Computed values

formula; system; method; remark; quadrupole coupling C_Q of ¹¹⁵In [MHz]
amorphous InGaZnO4 of low density (5.53 g/cm³); In atom (bonded to 6 O at 2.08 to 2.39 Å), defect-free, quenched sample 6; r2SCAN with semicore states; "such values missed their lab check, which had only other elements; a learned potential made the glass"; 228